Computed values

Formula & Symmetry & Case & Functional & E_strain [meV/atom] & Uniaxial stress (+ tensile, − compressive) [GPa] \\
\hline
tetragonal NiPd4 & No. 139 & +2% strain applied along the [110] axis & MACE-MPA-0 (machine-learned potential) & 1.694 & 1.904 \\
β-GaSe & P63/mmc & +1.5% uniaxial strain along [1-100] & PET-OMat-S+D3(BJ) (machine-learned potential) & 1.405 & 1.207 \\